Calculated properties

Compound	Space group	System	Method	Computed minimum vertical band gap [eV]	experimental value
cubic ZnSe	-	-	GW (G0W0 from PBEsol)	2.331	band gap 2.6 eV (0 K)
Sc3InN4	Cmmm	-	DFT (PBEsol)	0.688	-
TiWO5	I4mm, no. 107	at 20 GPa	HSEsol	2.357	-
Ga4As3Sb	R3m, no. 160	-2.4% biaxial strain in the (0001) plane	hybrid DFT (HSE06)	0.504	GaAs0.75Sb0.25 (alloy, F-43m): band gap 1.08 eV (film, 300 K, photoemission)